DFT results

compound & system & functional & remark & result \\
\hline
Ru_Si at the (112)[1-10] symmetric tilt grain boundary in C11b WSi$_{2}$ & A = 0.82 nm² per solute & r2SCAN & not checked against measurements; the solute relaxes over 1 Å off that site & segregation energy at the most stable site, relative to a substitutional site in bulk WSi$_{2}$ (negative = favorable segregation) -2.40 eV \\
S-for-Si substitution at the CSL interface of tetragonal WSi$_{2}$(110) and TiN(111) (N-terminated) & substituting for Si on the interface plane, one solute atom per 0.71 nm², matched at 4:9 surface cells, rotated by 0.2°, TiN strained by 1.2% and 0.4% & r2SCAN & not checked against measurements; an idealized interface, with no sites tried inside the TiN & impurity segregation energy with respect to a substitutional lattice site in bulk WSi$_{2}$ (negative if bound) -1.45 eV \\
Cu replacing Si at the coincidence heterointerface of the tetragonal polymorph of WSi$_{2}$, (110) face, and the Ta-terminated (0001) face of WC-prototype TaN & solute at the most compressed of the Si sites, 0.71 nm² of interface per solute, matching 4:9 surface unit cells, rotated 0.2°, TaN at 3.1% and 2.3% strain & r2SCAN & not checked against measurements; an idealized interface, with no sites tried inside the TaN & impurity segregation energy with respect to a substitutional lattice site in bulk WSi$_{2}$ (negative if bound) 0.02 eV \\